Computed values

## gaseous AsH2Cl, name: chloroarsine
binary-encounter-Bethe (BEB) theory on G0W0 levels//ωB97X-D3(BJ) results
remark: not checked against measurements
electron ionization (EI) cross-section peak energy: 62 eV

## second Si–N cleavage intermediate of Si(NH2)3-NH2 (SiN_x cluster model) in aqueous medium with H3PO4 as the attacking reagent, 4 further explicit waters, etchant at 1 mol/L, associative path; at this point: adduct
ωB97M-V/SMD//B3LYP-D4 results
Wiberg bond index (WBI) for the Si-N bond to the departing group: 0.71
central Si atomic charge (IAO): 1.74 e
partial charge on the leaving nitrogen from intrinsic atomic orbital analysis: -1.00 e
Wiberg bond index of the newly formed Si–O bond: 0.72

## Si0.5Ge0.5(001)/SiO2 heterostructure with the Si0.5Ge0.5 epitaxially strained to Si, O atom (bonded to 2 Si at 1.62 Å with an angle of 148°; 2.4 Å from the defect's centre; 5.5 Å into the amorphous SiO2 from the other interface) at an O vacancy (charge 0; 4.5 Å into the amorphous SiO2 from the interface) in a stack
PBEsol ΔSCF on HSE06 geometries results
remark: atoms' shifts narrowly missed their lab check; one small model of the interface; the alloy is an ordered stand-in
ΔEB(O 1s) referenced to the average line position inside the a-SiO2 layer without the defect: -0.20 eV
initial-state part of ΔEB(O 1s) w.r.t. the mean EB of interior sites in amorphous SiO2 with the defect absent: -0.01 eV
O 1s CLS, screening part (ref. mean line inside defect-free a-SiO2): -0.19 eV

## YF3(010) with a single YF3 unit added, reaction Y* + 3 F* + 2 Hhfac(g) → YF(hfac)2(g) + 2 HF(g) at the added Y atom (originally bonded to 6 F), 1.66 nm² cell
RPBE//r2SCAN+rVV10 results
remark: r2SCAN+rVV10 missed its lab check on which materials etch
ΔE_overall per atom removed: 1.01 eV

## β-Mo2N, clean (001) surface, ordered monolayer of the carboxylic acid C5H10O2 (R-COOH → RCOO* + ½ H2, R = butyl), 3.69 molecules per nm², 2 per cell
BEEF-vdW on rev-vdW-DF2 geometries results
remark: this kind of calculation missed its lab check; r2SCAN+rVV10's magnetism here may be an artefact; such changes were mostly too negative
work-function modification Δϕ due to the coating: -0.85 eV

## reaction MoHCp(CO)3* → MoH(CO)3* + (Cp)* on Mo(110) precovered with 9.1 NH per nm², 1.75 nm² cell
harmonic transition-state theory on optB88-vdW//rev-vdW-DF2 results
remark: the same calculation in rev-vdW-DF2 missed its lab check on clean surfaces' barriers; the layer has a lower arrangement that the search missed; the barrier may be far too high, as the path may not begin at the reactant's lowest pose; only an estimate, as no saddle converged; may be too fast, as any rise to the separated fragments isn't counted
log10(sr) at 300 °C, with sr the reactive sticking coefficient without blocking by the layer: 0.0

## gaseous chlorodimethylaluminium (AlMe2Cl), C atom (bonded to 3 H and Al; one of 2 alike), isolated molecule
all-electron r2SCAN ΔSCF on r2SCAN+rVV10 geometries results
remark: its lab check passed, but lacked some of these elements
C 1s binding energy shift relative to C bonded to 4 H in gas-phase CH4: -0.94 eV

## glassy In2O3, O atom (bonded to 4 In; 3.85 Å from the defect) at an O vacancy (charge +2; the missing O was bonded to 3 In; nearest metals In at 2.3 Å, In at 2.4 Å, In at 3.3 Å, In at 3.4 Å and In at 4.0 Å)
HSE06 on r2SCAN geometries results
remark: such values missed their lab check; a learned potential made the glass; includes a lasting rearrangement of the glass
¹⁷O NMR quadrupolar coupling parameter C_Q: -2.64 MHz

## aqueous [Y(C6H6O7)(H2O)5]⁺, square antiprismatic, singlet, ligand bound by 1 alcohol OH and 2 carboxyl O, protonated at carboxyl O and coordinated alcohol O; ligand, in any protonation state: citrate
B3LYP-D4/C-PCM with 12 explicit outer waters results
average Y–O bond distance for coordinated carboxy groups: 2.322 Å
mean bond length from Y to the ligand's alcohol OH: 2.372 Å
mean Y–O(water) bond distance: 2.426 Å
number of hydrogen bonds accepted from the solute by outer-shell water molecules: 11
number of solute–outer water hydrogen bonds with the solute as acceptor: 6

## dissociation of adsorbed Co(CO)4 into adsorbed Co(CO)3 and CO on mixed Co/Si-terminated CoSi(100) precovered with 20.5 cobalt atoms per nm², 1.17 nm² cell
optB88-vdW//rev-vdW-DF2 results
remark: the same calculation in rev-vdW-DF2 missed its lab check on clean surfaces' barriers; the clean surface's value is doubtful
change in apparent activation energy relative to the clean surface, both measured from the gas phase: -1.51 eV

## SrTiO3 with an amorphous structure, reaction Sr-O + NH3 → Sr-NH2 + H-O of one molecule with one Sr-O bond, at one 2.79 Å bond picked as typical, with the attacked Sr bonded to 8 O, and the leaving O to 3 Ti and 2 Sr at angles of 75°, 83°, 88° and 161° to the bond
r2SCAN on r2SCAN+rVV10 geometries results
remark: the same calculation in r2SCAN+rVV10 missed its lab check on reaction energies; a learned potential made the glass; other bonds change too; the search is unsure in glasses with a metal; the attacked bond doesn't fully break
ΔE_rxn (vs. free molecule + empty glass, negative = favourable): 1.53 eV

## cubic Cu [Fm-3m], cleavage along a (100) plane doped with Te at Cu sites, 3.92 Te per nm² or 1 per 4 primitive cells of the plane, neutral cell, cut between atomic planes 1.79 Å apart
DFT-r2SCAN results
remark: not checked against measurements
change in rigid work of separation per Te atom relative to the pure crystal: -1.82 eV
σ_max of the rigid traction–separation curve: 15.8 GPa
relative change in peak traction with respect to the pure crystal: -33.0 %